Calculated properties

| compound | symmetry | case | functional | result |
|---|---|---|---|---|
| Ti6CN5 | R32 | - | AM05 | mean density of states in a window of roughly ±0.4 eV centred on E_F 0.761 states/eV per atom; near-E_F spin polarization 10.06 %; maximum site-projected spin moment 0.178 Bohr magnetons |
| Al3Zn2Mg | P2/m | - | PBEsol | mean density of states in a window of roughly ±0.4 eV centred on E_F 0.342 states/eV per atom |
| AuAgPt2Zr8 | I4/mmm | (100) biaxial strain, ε = -0.8% | HSE06 | mean density of states in a window of roughly ±0.4 eV centred on E_F 0.459 states/eV per atom; E_strained − E_unstrained 1.547 meV/atom; direction-averaged in-plane stress σ_ip (positive for tension) -1.528 GPa |
| NiPt2Cr | P4/mmm | - | PBEsol | mean density of states in a window of roughly ±0.4 eV centred on E_F 1.161 states/eV per atom; near-E_F spin polarization 62.34 %; maximum site-projected spin moment 2.531 Bohr magnetons |
| ZnHf4Mg | P4/mmm | - | PBEsol | mean density of states in a window of roughly ±0.4 eV centred on E_F 0.752 states/eV per atom; maximum zone-centre phonon frequency ω_max of the modelled cell 235.2 cm⁻¹ |
| molybdenum(III) oxide | R-3c | - | PBEsol | mean density of states in a window of roughly ±0.4 eV centred on E_F 0.174 states/eV per atom |
| IrRuTiCd | Imm2 | - | optB88-vdW | mean density of states in a window of roughly ±0.4 eV centred on E_F 0.863 states/eV per atom |
| Al5Ti | R-3c | - | AM05 | mean density of states in a window of roughly ±0.4 eV centred on E_F 0.611 states/eV per atom |